## theta-Al2O3 (C2/m), N on O's site next to interstitial H, charge -1, spin 1/2, on the O site with 3 Al at a mean 1.83 Å, about Cs symmetry, nucleus: Al with 6 O at 1.82 to 2.01 Å, 4.1 Å from the atom with the most spin, mean of 2 alike
r2SCAN on HSE06 geometries results
remark: this charge is never the stable one
²⁷Al nuclear quadrupole coupling constant (NQCC): -3.85 MHz
∫(ρ↑ − ρ↓) dV over the atom's Voronoi cell: 0.007 electrons

## amorphous In-Zn oxide (In:Zn = 1:2), In atom (bonded to 6 O at 2.06 to 2.46 Å), defect-free, quenched sample 7
HSE06 on r2SCAN geometries results
remark: such values missed their lab check, which had only other elements; a learned potential made the glass
¹¹⁵In NQCC (C_Q): -283 MHz

## the aqueous cleavage of the Si-O bond of Si(OH)2-O in the ring Si(OH)2O(SiH2O) (a cluster model of strained SiO2) by HF with HCl, 3 further explicit waters, etchant at 1 mol/L, its parts already together, associative path
ωB97M-V/C-PCM//B3LYP-D4 results
remark: this method missed its lab check; the change with temperature is unreliable
log10 of the Eyring rate constant per bond (s⁻¹) at 80 °C and 1 M preassociated etchant: 7.0

## non-crystalline Ga-Zn oxide of metal composition Ga:Zn = 5:1, Ga atom (bonded to 5 O; 3.52 Å from the defect) at interstitial H (charge -1; as H on metal; nearest metals Zn at 1.7 Å, Ga at 1.7 Å, Ga at 2.6 Å, Ga at 2.6 Å and Ga at 3.3 Å)
LAK on r2SCAN geometries results
remark: such values missed their lab check; a learned potential made the glass; usually not the lowest form at this charge; the sign means little, as η is near 1
gallium-71 quadrupolar coupling C_Q: 5.5 MHz

## a single Cl adatom on W(100)
DFT (PBEsol) results
remark: the same calculation in r2SCAN+rVV10 missed its lab check on barriers
adatom migration barrier for hopping in the most favourable direction: 0.343 eV
adatom migration barrier for hopping in the second most favourable direction: 0.417 eV

## non-crystalline In-Ga oxide of metal composition In:Ga = 3:1, O atom (bonded to 3 In and 1 Ga; 2.86 Å from the defect) at an O vacancy (charge 0; the missing O was bonded to 4 In; nearest metals In at 1.7 Å, In at 2.3 Å, In at 2.6 Å, In at 2.7 Å and Ga at 2.9 Å)
HSE06 on r2SCAN geometries results
remark: such values missed their lab check; a learned potential made the glass; it may ionize in a larger cell
¹⁷O quadrupolar coupling constant C_Q: 3.59 MHz

## hafnon (hafnium silicate), silicon on the hafnium site, overall spin moment 1 μB when the defect charge is +1, 0 μB when it is 0
DFT (r2SCAN) results
remark: the same atoms are lower as another defect; such values missed their lab check
effective phonon energy ħΩ in charge state +1, along the +1/0 configuration coordinate: 27 meV
Franck–Condon relaxation energy in charge state 0 after a vertical transition from charge state +1: 0.68 eV
electron–phonon coupling strength (Huang–Rhys factor) in charge state 0, from the geometry of charge state +1: 14
effective phonon energy ħΩ in charge state 0, along the +1/0 configuration coordinate: 33 meV
PL FWHM (0 K, electron capture, initial charge +1): 0.49 eV

## ligand-exchange reaction IrCl(CO)3 + Al(N(CH3)2)3 → Ir(N(CH3)2)(CO)3 + Al(N(CH3)2)2Cl in the gas phase
r2SCAN-D4//ωB97X-D3(BJ) results
remark: not checked against measurements
molar reaction enthalpy Δ_rH at T = 298 K: -7.2 kJ mol⁻¹